With DFT-LDA, we obtain for Al6PAs4Sb (P3m1) a formation energy of -0.42 eV per atom.
Calculations on ScCdInO4 (R3m) with DFT (PBEsol) yield a theoretical band gap of 1.25 eV.
Calculations on La2O (P4/mmm) with WC yield a formation energy of -1.93 eV per atom.
Calculations on 2H-tungsten disulphide (uniaxial strain ∥ [1-100]: +1%) with r2SCAN+D3(BJ) yield a lattice constant a of 3.191 Å, a lattice constant c of 12.38 Å, a density of 7.591 g/cm³, a mean distance to the nearest neighbour of 2.405 Å, a shortest distance from S to its first shell of neighbours of 2.405 Å and a longest distance from S to its first shell of neighbours of 2.414 Å. In experiments on unstrained WS2 (hexagonal, P63/mmc), the density is 7.5 g/cm³ (298 K). In experiments on unstrained WS2 (tungstenite, P63/mmc), a = 3.154, c = 12.362 Å.
Calculations on ZnAlAsS (R3m) (-3.6% (0001) biaxial strain) with DFT (PBEsol) yield a volume of 20.0 Å³ per atom.
Calculations on ZrNiAgAl (P-3m1) with PET-OMat-S (machine-learned potential) yield a volume of 16.8 Å³ per atom.
Calculations on ZrPdSn (P63mc) with r2SCAN+rVV10 yield a density of states within about 0.2 eV of the Fermi level of 0.257 states/eV per atom and an energy relative to the F-43m structure of 70.03 meV/atom.
With HSE06 hybrid DFT, we obtain for Sc2SeP (R-3m) a density of states within about 0.2 eV of the Fermi level of 0.315 states/eV per atom, a mean Fermi velocity of 6.732 10⁵ m/s, a shear modulus (Hill average) of 66.43 GPa, a Young's modulus (Hill average) of 161.8 GPa, an elastic constant C11 of 182.4 GPa and an elastic constant C12 of 47.06 GPa.